Calculated properties

1. Ga/La co-substituted AlN in the layered hexagonal phase, kept flat, with cation-site fractions of 16.7% and 16.7%, respectively, 0 GPa, Al32Ga8La8N48 quasirandom supercell, single configuration: HSE06 on r2SCAN+rVV10 geometries (remark: not checked against measurements) E − Ewz 338.6 meV per formula unit
2. halite-type AlN with antimony replacing 4.17% of the host cations, 0 GPa, Al46Sb2N48 quasirandom supercell, single configuration: r2SCAN+rVV10 (remark: this method missed its lab check) E − Ewz 401.7 meV per formula unit
3. rs-Al0.67Sc0.33N doped with 4.17 cation% Hf and 4.17 anion% C, 0 GPa, Al30Sc16Hf2C2N46 quasirandom supercell, single configuration: LDA (remark: the same calculation in r2SCAN+rVV10 missed its lab check) E − Ewz 6.1 meV per formula unit
4. halite-type ZnS with magnesium replacing 33.3% of the host cations, 0 GPa, Zn32Mg16S48 quasirandom supercell, single configuration: PBEsol (remark: the same calculation in r2SCAN+rVV10 missed its lab check) E − Ewz 310.9 meV per formula unit
5. sphalerite-type GaN with Sr and Ti occupying 4.17% and 4.17% of the cation sublattice, respectively, 0 GPa, Ga44Sr2Ti2N48 quasirandom supercell, single configuration: HSE06 on r2SCAN+rVV10 geometries (remark: not checked against measurements) E − Ewz 39.8 meV per formula unit